Pm-3m ErMg(111) on P42/mnm TiO2(101), fit 2 was studied in r²SCAN+rVV10 with HSE06 band edges (remark: this method failed a lab check: a barrier's change between two metals on one substrate; 4f levels left out), where its n-type SBH equals 0.433 eV and its p-type SBH equals 2.94 eV.
Within r²SCAN+rVV10 with HSE06 band edges, a tetragonal MoO₂(100) contact to hexagonal MoS₂(0001) (remark: this method failed a lab check: a barrier's change between two metals on one substrate) is found to have an n-type SBH of 1.26 eV and a p-type SBH of 0.190 eV.
Within r²SCAN+rVV10 with HSE06 band edges, a cubic HfRu(111) contact to cubic Rb₂O(111) (remark: this method failed a lab check: a barrier's change between two metals on one substrate) is found to have an n-type SBH of -0.147 eV and a p-type SBH of 2.89 eV.
an α-Ti₃SiC₂(0001) contact to tetragonal CuAlS₂(101) was studied in r²SCAN+rVV10 with HSE06 band edges (remark: this method failed a lab check: a barrier's change between two metals on one substrate), where its n-type SBH equals 1.33 eV and its p-type SBH equals 1.80 eV.
Ni(111) on CeO2(111) (fluorite structure) was studied in r²SCAN+rVV10 with HSE06 band edges, where its n-type SBH equals 0.814 eV.
Within r²SCAN+rVV10 with HSE06 band edges, a hexagonal ScTe(101̄1) contact to cubic BAs(110) (remark: this method failed a lab check: a barrier's change between two metals on one substrate) is found to have an n-type SBH of 1.42 eV and a p-type SBH of 0.336 eV.
Within r²SCAN+rVV10 with HSE06 band edges, a cubic LaMg(100) contact to matlockite-type NdOCl(001) (remark: this method failed a lab check: a barrier's change between two metals on one substrate; 4f levels left out) is found to have an n-type SBH of 1.09 eV and a p-type SBH of 4.85 eV.
Within r²SCAN+rVV10 with HSE06 band edges, Fddd TiGe2(111) on C2/c GdNbO4(110) (remark: this method failed a lab check: a barrier's change between two metals on one substrate; 4f levels left out) is found to have an n-type SBH of 1.66 eV and a p-type SBH of 3.52 eV.
Within r²SCAN+rVV10 with HSE06 band edges, a face-centered cubic Ac(110) contact to orthorhombic P₂O₅(100) (remark: this method failed a lab check: a barrier's change between two metals on one substrate) is found to have an n-type SBH of 1.89 eV and a p-type SBH of 5.71 eV.
an α-Co₂Si(001) contact to rhombohedral MgPdF₆(011̄2) was studied in r²SCAN+rVV10 with HSE06 band edges (remark: this method failed a lab check: a barrier's change between two metals on one substrate), where its n-type SBH equals 0.894 eV and its p-type SBH equals 3.34 eV.
Within r²SCAN with HSE06 band edges, Sn on InGaP2(001) (remark: this method failed a lab check: a barrier's change between two contacts on one III–V crystal; this method failed a lab check: a barrier's change between two nitrides or other such compounds on Si or Ge) is found to have an n-type SBH of 0.675 eV and a p-type SBH of 1.06 eV.
a cubic V₃Sb(100) contact to tetragonal SnO₂(100) was studied in r²SCAN+rVV10 with HSE06 band edges (remark: this method failed a lab check: a barrier's change between two metals on one substrate), where its n-type SBH equals -0.492 eV and its p-type SBH equals 3.35 eV.
Within r²SCAN with HSE06 band edges, Si(110) covered by Sr (remark: this method failed a lab check: a barrier's change between two contacts on one III–V crystal; this method failed a lab check: a barrier's change between two nitrides or other such compounds on Si or Ge) is found to have an n-type SBH of 0.377 eV and a p-type SBH of 0.742 eV.
Pm-3m ZrRu(110) on P63/mmc BN(0001) was studied in r²SCAN+rVV10 with HSE06 band edges (remark: this method failed a lab check: a barrier's change between two metals on one substrate), where its n-type SBH equals 1.96 eV and its p-type SBH equals 3.55 eV.
I41/amd Sn(100) on P-4m2 CdZnTe2(100) [zincblende (110)] was studied in r²SCAN+rVV10 with HSE06 band edges (remark: this method failed a lab check: a barrier's change between two metals on one substrate), where its n-type SBH equals 0.861 eV and its p-type SBH equals 0.669 eV.
Within r²SCAN+rVV10 with HSE06 band edges, Fm-3m Al(111) on P-3c1 Mg4Ta2O9(0001) (remark: this method failed a lab check: a barrier's change between two metals on one substrate) is found to have an n-type SBH of 2.87 eV and a p-type SBH of 3.01 eV.
P6/mmm AlB2(10-12) on I-42m Cu2HgSiTe4(001) was studied in r²SCAN+rVV10 with HSE06 band edges (remark: this method failed a lab check: a barrier's change between two metals on one substrate), where its n-type SBH equals 0.0107 eV and its p-type SBH equals 0.683 eV.
a face-centered cubic Pb(111) contact to rhombohedral RbSmO₂(0001) was studied in r²SCAN+rVV10 with HSE06 band edges (remark: this method failed a lab check: a barrier's change between two metals on one substrate; 4f levels left out), where its n-type SBH equals 4.17 eV and its p-type SBH equals 0.713 eV.
P21/c MoO2(010) on R-3 Te4O9(0001) was studied in r²SCAN+rVV10 with HSE06 band edges (remark: this method failed a lab check: a barrier's change between two metals on one substrate), where its n-type SBH equals 1.45 eV and its p-type SBH equals 2.17 eV.
Within r²SCAN+rVV10 with HSE06 band edges, a hexagonal Ti(0001) contact to tetragonal YPO₄(110) (remark: this method failed a lab check: a barrier's change between two metals on one substrate) is found to have an n-type SBH of 2.17 eV and a p-type SBH of 5.70 eV.
a cubic ZrRh₃(100) contact to trigonal SnSe₂(0001) was studied in r²SCAN+rVV10 with HSE06 band edges (remark: this method failed a lab check: a barrier's change between two metals on one substrate), where its n-type SBH equals 0.193 eV and its p-type SBH equals 1.08 eV.
a monoclinic NbTe₂(201̄) contact to cubic CdS(110) was studied in r²SCAN+rVV10 with HSE06 band edges (remark: this method failed a lab check: a barrier's change between two metals on one substrate), where its n-type SBH equals 0.719 eV and its p-type SBH equals 1.39 eV.
Within r²SCAN with HSE06 band edges, Li on Si(111) (remark: this method failed a lab check: a barrier's change between two contacts on one III–V crystal; this method failed a lab check: a barrier's change between two nitrides or other such compounds on Si or Ge) is found to have an n-type SBH of 0.249 eV and a p-type SBH of 0.870 eV.
a cubic MgPd(111) contact to trigonal CaZn₂P₂(0001) was studied in r²SCAN+rVV10 with HSE06 band edges (remark: this method failed a lab check: a barrier's change between two metals on one substrate), where its n-type SBH equals 1.14 eV and its p-type SBH equals 0.354 eV.
monolayer GaTe on Ca2N was studied in r²SCAN+rVV10 with HSE06 band edges (remark: the sheet didn't stay whole; this method failed a lab check: a barrier's change between two contacts, against spectra), where its n-type SBH equals 0.602 eV and its p-type SBH equals 1.52 eV.
Within r²SCAN+rVV10 with HSE06 band edges, a cubic NiAl(111) contact to rhombohedral Al₂O₃(0001) (remark: this method failed a lab check: a barrier's change between two metals on one substrate) is found to have an n-type SBH of 3.46 eV and a p-type SBH of 4.74 eV.
a trigonal TiSe₂(0001) contact to monoclinic YNbO₄(010) was studied in r²SCAN+rVV10 with HSE06 band edges (remark: this method failed a lab check: a barrier's change between two metals on one substrate), where its n-type SBH equals 2.27 eV and its p-type SBH equals 2.91 eV.
Within r²SCAN+rVV10 with HSE06 band edges, a 3C-Ag(100) contact to tetragonal BiOF(001) (remark: this method failed a lab check: a barrier's change between two metals on one substrate) is found to have an n-type SBH of 0.663 eV and a p-type SBH of 3.54 eV.
an Au(111)/rock salt-type BaO(110) stack was studied in r²SCAN+rVV10 with HSE06 band edges, where its n-type SBH equals 1.72 eV.
the 1T-TaSe₂/single-layer PtS₂ contact was studied in r²SCAN+rVV10 with HSE06 band edges (remark: this method failed a lab check: a barrier's change between two contacts, against spectra), where its n-type SBH equals 0.753 eV and its p-type SBH equals 1.90 eV.
a cubic MgAg(100) contact to polar orthorhombic ZrO₂(100) was studied in r²SCAN+rVV10 with HSE06 band edges (remark: this method failed a lab check: a barrier's change between two metals on one substrate), where its n-type SBH equals 0.770 eV and its p-type SBH equals 4.73 eV.
Within r²SCAN+rVV10 with HSE06 band edges, a cubic Mo₃Ga(111) contact to monoclinic V₂O₅(001) (remark: this method failed a lab check: a barrier's change between two metals on one substrate) is found to have an n-type SBH of 0.282 eV and a p-type SBH of 2.55 eV.